First-principles data

At the r2SCAN meta-GGA level, trigonal BaLa$_{12}$Mn$_3$Al$_4$S$_{28}$ (P3, trigonal) shows a density of 4.33 g/cm^3, an energy relative to competing phases of 63 meV/atom and an E$_{coh}$ per atom of 5.30 eV/atom.